Simulation summary

Cd₃Ga₂GeO₈ in Cm, monoclinic, neutral vacancy on the Cd sublattice (site 3 of 3), 28-atom cell
functional: PBEsol
net magnetic moment of the simulation cell (spin only): 2 μB
largest local magnetic moment (spin contribution): 0.331 μB

N₄Nb₃V (112̄0) surface in P3m1, trigonal, 6.2 Å film
functional: PBEsol
E_vac − E_CBM: 4.08 eV

Pd2Ni6N, (111) film, about 8 Å thick (on the ordered crystal's own axes)
functional: rVV10
work function φ: 5.40 eV

KTlCl2 in R3m, (11-20) surface, 6.5 Å film
functional: HSE06
mean nearest-neighbor separation: 2.978 Å
separation of the film's two opposite outermost atomic planes: 4.699 Å
shortest interatomic distance d_min: 2.855 Å

IrLaP₂Ru (100) surface in P4/nmm, tetragonal, 6.3 Å film
functional: HSE06
work function φ: 3.81 eV

Ga2Al5SiP2Sb6 in Cm, middle pair
functional: r2SCAN+D3(BJ)
remark: doubtful: it includes the strain energy of another functional's geometry
pair interaction energy (negative = attractive): -0.102 eV

As₂In₄PSb in P4̄m2, tetragonal, neutral Sb self-interstitial, 32-atom cell, from the pure elements
functional: LDA
remark: doubtful: it includes the strain energy of another functional's geometry
defect formation enthalpy ΔH_f: 2.49 eV

Cu₂HgS₄Si in Pmn2₁, orthorhombic, Au substituting for Hg, 1 in 4
functional: LDA
remark: doubtful: it includes the strain energy of another functional's geometry
ΔE_sub: 0.80 eV

alpha-magnesium sesquicarbide (001) surface, 3.7 Å film
functional: HSE06
computed energy band gap: 2.25 eV

Au₂Cu in I4/mmm, tetragonal, Ga substituting for Au, 1 in 18
functional: PET-MAD-S 1.6 (machine-learned potential)
remark: doubtful: it relaxed to a cell whose proportions differ from the given one's by over 8%
ΔE_sub: -0.12 eV

Al6AsSb5 in C2
functional: HSE06
computed largest eigenvalue gap in the neighborhood of the Fermi level: 1.691 eV
computed HOMO-LUMO gap: 1.691 eV

Ag2Nb3Se6Te in Amm2, (010) surface, 10.2 Å film
functional: r2SCAN
remark: doubtful
work function φ: 4.27 eV

Ag₂CrGaO₄ in C2/m, monoclinic
functional: GAM
largest local magnetic moment (spin contribution): 2.932 μB

Pb₂S₃Sn₂Te in P1̄, triclinic
functional: PBEsol
remark: doubtful: it relaxed to a cell whose proportions differ from the given one's by over 8%
lowest zone-center optical phonon frequency (negative if imaginary): -37.51 cm-1

Ca₃SSi in Imma, orthorhombic
functional: r2SCAN
computed energy band gap: 0.87 eV

CoCuIn₃ in P3m1, trigonal, Sn substituting for In (next to 3 Co and 3 Cu), 1 in 18
functional: PET-OMat-S (machine-learned potential)
ΔE_sub: -0.06 eV

MgScY₂ in P4mm, tetragonal, neutral Mg self-interstitial, 32-atom cell, from the pure elements
functional: LDA
remark: doubtful: it includes the strain energy of another functional's geometry
defect formation enthalpy ΔH_f: 0.92 eV

NbSnTa (100) surface in I4mm, tetragonal, 7.0 Å film
functional: HSE06
remark: doubtful: it includes the strain energy of another functional's geometry
surface formation energy: 2.37 J/m2

CoCu₂MoNb₃Ni in Pmm2, orthorhombic
functional: SevenNet-l3i5 (machine-learned potential)
remark: doubtful: it relaxed to a cell whose proportions differ from the given one's by over 8%
alloy formation enthalpy from the P4mm parent compounds Nb₃MoCo₂Cu₂ and Nb₃MoNi₂Cu₂: -6.859 meV atom⁻¹

MgSe₂ (100) surface in C2/m, monoclinic, 9.2 Å film
functional: MS0
E_vac − E_CBM: 4.89 eV

Cu₂Ga₂Y (100) surface in P4/nmm, tetragonal, 6.1 Å film
functional: r2SCAN+SOC
work function φ: 3.95 eV

Ag₂CSc₂ in R3̄m, rhombohedral
functional: r2SCAN+rVV10
atomic volume: 17.1 Å3/atom

Ag₃Pd in P6₃/mmc, hexagonal, neutral vacancy on the Pd sublattice, 24-atom cell, Pd-rich
functional: PET-MAD-S 1.6 (machine-learned potential)
defect formation enthalpy ΔH_f: 1.03 eV

lithium scandium tetrafluoride (LiScF₄) in I4₁/a, tetragonal, (001) surface plane, 12.5 Å film
functional: r2SCAN
surface formation energy: 0.54 J/m2

MgRh₂W in P4/mmm, tetragonal, Ta substituting for W, 1 in 8
functional: r2SCAN
density of states N(E) averaged over approximately E_F ± 0.4 eV: 0.538 states/eV per atom

BaCu₂Ni (112̄0) surface in R3̄m, rhombohedral, 8.3 Å film
functional: HSE06
remark: doubtful: it includes the strain energy of another functional's geometry
surface formation energy: 0.83 J/m2

2H-BaNiO3 in P63/mmc
functional: SCAN
computed largest eigenvalue gap in the neighborhood of the Fermi level: 1.803 eV
computed HOMO-LUMO gap: 1.803 eV

Hf₅RuZn₄ in P4/mmm, tetragonal
functional: HSE06
computed HOMO-LUMO gap: 0.000 eV

CaCu₂O₃ in Pmmn, orthorhombic, Sc substituting for Cu, 25% Sc
functional: PBEsol
remark: doubtful
density of states N(E) averaged over approximately E_F ± 0.4 eV: 0.252 states/eV per atom

Ag₂Cd₃MgSc₆ in I4mm, tetragonal
functional: PBEsol
density of states N(E) averaged over approximately E_F ± 0.4 eV: 1.020 states/eV per atom
arithmetic mean of the Voigt and Reuss shear moduli: 36.40 GPa
aggregate Young's modulus Y (VRH): 94.02 GPa
highest Γ-point phonon frequency of the simulation cell: 260.3 cm-1
alloy formation enthalpy from the P4/mmm parent compounds Mg₂Sc₃Ag and Cd₂Sc₃Ag: -3.980 meV atom⁻¹
polycrystalline Poisson's ratio ν (Hill average): 0.292

Al₂MgPt₉ in P4/mmm, tetragonal, neutral Mg on the Pt site (site 2 of 4), 48-atom cell, from the pure elements
functional: OFR2
remark: doubtful: it includes the strain energy of another functional's geometry
defect formation enthalpy ΔH_f: -0.96 eV

Co₅Fe (101̄0) surface in P3̄m1, trigonal, 10.2 Å film
functional: HSE06
remark: doubtful: it includes the strain energy of another functional's geometry
surface formation energy: 3.16 J/m2